| compound | symmetry | functional | remark | top optical phonon [cm⁻¹] |
|---|---|---|---|---|
| YCr2Al20 | Fd-3m | r2SCAN meta-GGA | without LO-TO splitting | 421 |
| Ni2In-type Rb2S | P63/mmc | r2SCAN+rVV10 | without LO-TO splitting | 182 |
| BaSb2O6 | Fddd, orthorhombic | r2SCAN meta-GGA | without LO-TO splitting | 702 |
| RhS2Br12 | R-3m, rhombohedral | r2SCAN+rVV10 | has imaginary modes; without LO-TO splitting | 310 |